Task: estimate the r²SCAN result for the orthorhombic perovskite CaVO3 (100) surface (10.6 Å slab).
Answer: magnetization M 0.20 μB per atom

Task: estimate the r2SCAN+rVV10 result for a 2D sheet of SnGeO3 (No. 148) (1-layer).
Answer: hole effective mass (harmonic mean over directions) 1.327 m_0

Task: estimate the r2SCAN+rVV10 result for the La2CoAlO6 (11-20) surface (No. 148) (10.7 Å slab).
Answer: γ_surf 1.84 J/m²

Q: What does OFR2 give for neutral Vac_Mg in Mg3In (No. 194) (In-rich environment, 24 atoms per supercell) (remark: doubtful: it includes the strain energy of another functional's geometry)?
A: The formation energy is 0.46 eV.

Q: What does r²SCAN give for neutral Sn_Ni in Y5Ni2Sn (No. 69) (32-atom simulation cell)?
A: The electronic DOS in a window of about ±0.4 eV centered on the Fermi energy is 0.924 states/eV per atom.

Q: What does r²SCAN give for Sc2Zr3C4 (C2/m)?
A: The shortest interatomic distance d_min is 2.267 Å.

Q: What does mBEEF give for the (100) surface of InGaWO6 (P-421m) (9.4 Å film)?
A: The IP is 7.91 eV.

Task: estimate the r²SCAN result for neutral Vac_Fe (10-fold site) in YTi2Fe9 (No. 166) (supercell size: 36 atoms, reference: pure elements) (remark: doubtful: a label or description may not fit the structure that was computed).
Answer: formation energy 2.51 eV